Calculated properties

Compound	Symmetry	measured	Method	Calculated bandgap energy [eV]
Bi2 Fe1 Ga1 O6	No. 8	-	HSE06	3.13
Sr2Pt4SnBi3	P-4m2	-	r²SCAN+rVV10	0.00
O4 Y2	No. 12	-	GW (G0W0@r²SCAN)	6.49
La1 Mo1 O4	No. 15	-	GW (G0W0@HSE06)	1.88
C2 Sc1 Ta1	No. 166	-	HSE06	0.00
C4H8Li2O8	No. 2	-	HSE06	6.45
F7 Na3 Ti1	No. 8	-	HSE06	6.20
trithiazyl trifluoride (N3S3F3)	No. 148	-	HSE06	5.46
ZrMo2	P63/mmc	ZrMo2 (Laves, Fd-3m): band gap = 0 eV (a metal, no gap)	r2SCAN	0.00
Co2InSnO6	R3	-	HSE06	3.21
Au2 Cd1 F8	No. 124	-	HSE06	3.95
C13H14AgClN2O4S2	P-1	-	HSE06	3.60
MoCo5Ga4	P4/mmm	-	r2SCAN	0.00
Mg3 Ni3 O8 Pd1	No. 166	-	r²SCAN+U	2.06
Bi2 Mg1 O6 Pd1	No. 14	-	HSE06	2.13
F12 Sr1 Tl2 V3	No. 12	-	HSE06	0.00
C9H12F9OP	No. 161	-	HSE06	7.46
Cr3 In1 S5	No. 12	-	HSE06	1.68
Hg1 Mg3 Pt2	No. 123	-	r2SCAN	0.00
Ba1 Mn1 O4 Rb1	No. 62	-	HSE06	3.50
Bi2 Cs5 Cu1	No. 166	-	HSE06	1.10
Ir1 Ni4 Rh3	No. 12	-	HSE06	0.00
TlInAl2Br8	R-3	-	HSE06	4.35
Ba2AuZn3Ga4	P-4m2	-	r2SCAN	0.00